Computed values

Compound; System; Functional; Remark; Result
Si(100)-(2×1):Cl with one Cl per dimer atom; "etch step Cl2(g) → Cl (on a further Si) + Cl (on a further Si), with the surface's Si-Si parted (the first reaction of Cl2 near the C-Si back bond of (*Si)2CCl2; once the site has reacted with 1 Cl2; C in place of the reacting Si atom), 1.18 nm² cell"; HSE06-D3(BJ)//r2SCAN+rVV10; "not checked against measurements; includes the strain of a crowded layer"; "reactant adsorption energy (negative if bound) -0.25 eV; ΔE (separated reactants → product) -1.64 eV"
α-cristobalite SiO2(101) with 2.4 OSiMe3 and 2.4 OH per nm²; etch step (*O)Si(CH3)3 + HF(g) → (*O)SiF(CH3)2 + CH4(g) (HF replacing CH3), 1.63 nm² cell; ωB97M-V//r2SCAN+rVV10 with a CCSD(T) cluster correction; not checked against measurements; "adsorption energy before reaction (negative if bound) -0.35 eV; reaction energy at infinite separation of both reactants and products -1.74 eV; ΔE from separated reactants to adsorbed products, prior to desorption -1.92 eV"